rhombohedral TiNbMo4Ru2(11-20) surface in R-3m, 6.6-Å-thick slab by DFT-r2SCAN -> surface energy 2.59 J m-2
tetragonal PdZn3(100) surface in I4/mmm, 7.4-Å-thick slab by DFT-r2SCAN -> surface energy 1.41 J m-2